Computed values

[r2SCAN] CoB (Pnma): density = 7.67 g/cm³, energy above competing phases = -128 meV/atom, cohesive energy = 5.75 eV/atom, states at Fermi level = 0.11 per eV per atom [experiment: density = 7.25 g/cm³ (single crystal, 291 K, specific gravity)]
[r2SCAN+rVV10] Sr8Sb4OF2 (I4/mmm): bulk modulus = 47 GPa
[r2SCAN] beta-niobium monohydride: density = 7.51 g/cm³, energy above competing phases = -17 meV/atom, cohesive energy = 4.66 eV/atom, states at Fermi level = 0.25 per eV per atom [experiment: NbH (phase not stated): density = 7.6 g/cm³]
[r2SCAN+rVV10] CeCoSb2 (P4/nmm) (remark: the magnetic order is undecided): largest atomic moment = 1.39 μB, magnetisation = 0.06 T, size of the spin polarisation at Fermi level = 61 %
[PBEsol] Hf3GaC2 (P63/mmc): net moment = 0.00 μB per atom
[r2SCAN] Zr8Pd3Ag (P4/mmm): energy of formation = -0.39 eV per atom
[r2SCAN] NbFeSi2 (Pbam): largest atomic moment = 1.41 μB, magnetisation = 0.00 T, size of the spin polarisation at Fermi level = 0.00 %, lead of parallel spins over the best other order = -13 meV per magnetic atom
[r2SCAN] NaGdCoWO6 (P21): shear modulus = 63 GPa, Young's modulus = 165 GPa
[r2SCAN+rVV10] OsSbTe (P21/c), neutral vacant Te site (VTe), Te-rich: defect formation energy = 4.85 eV
[r2SCAN] Magnéli phase V5O9, (10-1) surface plane: surface energy = 1.11 J/m²
[r2SCAN] Co9Ge4B2 (I-42m): volume = 10.7 Å³ per atom
[r2SCAN] Cu3Mn3O8 (C2/m): volume = 10.1 Å³ per atom
[r2SCAN+rVV10] V6PtGa (Pm-3) (remark: the magnetic order is undecided): net moment = 0.00 μB per atom
[r2SCAN] Ca2Ir (I4/mcm), (211) surface: work function = 2.96 eV
[r2SCAN] Zr2S (Pnnm): volume = 18.7 Å³ per atom
[r2SCAN] Cs2RbYF6 (Fm-3m), (110) surface plane: surface energy = 0.26 J/m²